r²SCAN gives an ultrathin sheet of hexagonal In2 Se1 Te1 (P6₃mc, #186) (3 layers thick) (remark: doubtful) an electron affinity of 4.15 eV. CHGNet 0.3.0 (machine-learned potential) gives the (111) surface of face-centered cubic nickel (film thickness 4.0 Å) a surface energy σ of 1.83 J/m². In experiments on Ni (Fm-3m), the mean surface energy is 2.28 J/m².